Calculations on tetragonal IrO2(101) deposited on monoclinic Al2O3(100) with r²SCAN+rVV10 (remark: this method failed a lab check: work of separation) yield a W_sep of 1.34 J/m².